Compound & Symmetry & Theory & Average volume per atom [Å³/atom] \\
\hline
InB3N2As2 & P3m1 & GFN1-xTB (tight binding) & 12 \\